Simulation summary

Q: What does r²SCAN with spin-orbit coupling give for tetragonal TaHgAgSe4 (I-4)?
A: The CBM spin splitting (r2SCAN) is 0.000 meV, the proportion of spin along one axis at the top of the valence band (r2SCAN meta-GGA) is 99 %, the r2SCAN spin splitting at the valence band maximum is 61 meV, the linear-in-k spin-splitting parameter of the conduction band edge from r²SCAN is 0.05 eV Å and the r²SCAN linear spin-splitting constant α_VBM is 0.64 eV Å.

Task: estimate the r²SCAN with spin-orbit coupling result for cubic potassium hexabromopalladate(IV) (Fm-3m).
Answer: CBM spin splitting (r2SCAN) 0.000 meV, r2SCAN spin splitting at the valence band maximum 0.000 meV, r2SCAN valence-band split-off energy 0.281 eV, linear-in-k spin-splitting parameter of the conduction band edge from r²SCAN 0.00 eV Å and r²SCAN linear spin-splitting constant α_VBM 0.00 eV Å